scalar-relativistic MP2 gives an isolated Y⁰–W⁰ atom pair (lowest electronic state found, head-on collision, by centre-of-mass energy) (remark: not checked against measurements; lacks spin-orbit coupling, which matters here; less sure, as one determinant describes the pair poorly) a distance of closest approach (at 1 eV) of 1.809 Å. scalar-relativistic Hartree-Fock gives an isolated B⁰–Mn⁰ atom pair (lowest electronic state found, head-on collision, by centre-of-mass energy) (remark: not checked against measurements) a distance of closest approach (at 3000 eV) of 0.1901 Å. scalar-relativistic ωB97M-V gives an isolated pair of neutral B and P atoms (lowest electronic state found, head-on collision, by centre-of-mass energy) (remark: not checked against measurements) a distance of closest approach (at 1000 eV) of 0.2758 Å and a distance of closest approach (at 3000 eV) of 0.1505 Å. scalar-relativistic LDA gives an isolated Li⁰–Hg⁰ atom pair (lowest electronic state found, head-on collision, by centre-of-mass energy) (remark: not checked against measurements) a distance of closest approach (at 1000 eV) of 0.3612 Å and a distance of closest approach (at 3000 eV) of 0.2254 Å. scalar-relativistic ωB97M-V predicts that an isolated Tc⁰–Ru⁰ atom pair (lowest electronic state found, head-on collision, by centre-of-mass energy) (remark: not checked against measurements) has a distance of closest approach (at 1000 eV) of 0.683 Å and a distance of closest approach (at 3000 eV) of 0.4843 Å. scalar-relativistic LDA predicts that an isolated Rb⁰–Pt⁰ atom pair (lowest electronic state found, head-on collision, by centre-of-mass energy) (remark: not checked against measurements; lacks spin-orbit coupling, which matters here) has a distance of closest approach (at 1 eV) of 1.846 Å, a distance of closest approach (at 3 eV) of 1.770 Å, a distance of closest approach (at 10 eV) of 1.620 Å, a distance of closest approach (at 30 eV) of 1.425 Å and a distance of closest approach (at 100 eV) of 1.176 Å. scalar-relativistic r2SCAN gives an isolated Br⁰–Hf⁰ atom pair (lowest electronic state found, head-on collision, by centre-of-mass energy) (remark: not checked against measurements) a distance of closest approach (at 300 eV) of 0.912 Å, a distance of closest approach (at 1000 eV) of 0.675 Å and a distance of closest approach (at 3000 eV) of 0.4987 Å. scalar-relativistic CCSD(T) gives an isolated Sc⁰–Cr⁰ atom pair (lowest electronic state found, head-on collision, by centre-of-mass energy) (remark: not checked against measurements) a distance of closest approach (at 10 eV) of 1.356 Å, a distance of closest approach (at 30 eV) of 1.148 Å, a distance of closest approach (at 100 eV) of 0.904 Å, a distance of closest approach (at 300 eV) of 0.693 Å, a distance of closest approach (at 1000 eV) of 0.4948 Å and a distance of closest approach (at 3000 eV) of 0.3311 Å. scalar-relativistic Hartree-Fock predicts that an isolated Ne⁰–Br⁰ atom pair (lowest electronic state found, head-on collision, by centre-of-mass energy) (remark: not checked against measurements) has a distance of closest approach (at 1000 eV) of 0.4459 Å and a distance of closest approach (at 3000 eV) of 0.2924 Å. scalar-relativistic ωB97M-V predicts that an isolated Ge⁰–As⁰ atom pair (lowest electronic state found, head-on collision, by centre-of-mass energy) (remark: not checked against measurements) has a distance of closest approach (at 1 eV) of 1.705 Å, a distance of closest approach (at 3 eV) of 1.635 Å, a distance of closest approach (at 10 eV) of 1.482 Å, a distance of closest approach (at 30 eV) of 1.277 Å, a distance of closest approach (at 100 eV) of 1.018 Å and a distance of closest approach (at 300 eV) of 0.803 Å. scalar-relativistic r2SCAN gives an isolated Na⁰–K⁰ atom pair (lowest electronic state found, head-on collision, by centre-of-mass energy) (remark: not checked against measurements) a distance of closest approach (at 1 eV) of 2.199 Å, a distance of closest approach (at 3 eV) of 1.854 Å, a distance of closest approach (at 10 eV) of 1.504 Å, a distance of closest approach (at 30 eV) of 1.205 Å, a distance of closest approach (at 100 eV) of 0.856 Å and a distance of closest approach (at 300 eV) of 0.608 Å. scalar-relativistic ωB97M-V gives an isolated As⁰–Y⁰ atom pair (lowest electronic state found, head-on collision, by centre-of-mass energy) (remark: not checked against measurements) a distance of closest approach (at 1000 eV) of 0.618 Å and a distance of closest approach (at 3000 eV) of 0.4367 Å. scalar-relativistic Hartree-Fock predicts that an isolated F⁰–Se⁰ atom pair (lowest electronic state found, head-on collision, by centre-of-mass energy) (remark: not checked against measurements) has a distance of closest approach (at 1 eV) of 1.419 Å, a distance of closest approach (at 3 eV) of 1.349 Å, a distance of closest approach (at 10 eV) of 1.213 Å, a distance of closest approach (at 30 eV) of 1.050 Å, a distance of closest approach (at 100 eV) of 0.845 Å and a distance of closest approach (at 300 eV) of 0.638 Å. scalar-relativistic Hartree-Fock gives an isolated Si⁰–Te⁰ atom pair (lowest electronic state found, head-on collision, by centre-of-mass energy) (remark: not checked against measurements) a distance of closest approach (at 1000 eV) of 0.559 Å and a distance of closest approach (at 3000 eV) of 0.3757 Å. scalar-relativistic ωB97M-V predicts that an isolated pair of neutral Zr and Pt atoms (lowest electronic state found, head-on collision, by centre-of-mass energy) (remark: not checked against measurements) has a distance of closest approach (at 300 eV) of 0.954 Å, a distance of closest approach (at 1000 eV) of 0.720 Å and a distance of closest approach (at 3000 eV) of 0.527 Å. scalar-relativistic ωB97M-V gives an isolated Ne⁰–Lu⁰ atom pair (lowest electronic state found, head-on collision, by centre-of-mass energy) (remark: not checked against measurements) a distance of closest approach (at 1 eV) of 2.078 Å, a distance of closest approach (at 3 eV) of 1.764 Å, a distance of closest approach (at 10 eV) of 1.477 Å, a distance of closest approach (at 30 eV) of 1.220 Å, a distance of closest approach (at 100 eV) of 0.936 Å and a distance of closest approach (at 300 eV) of 0.711 Å.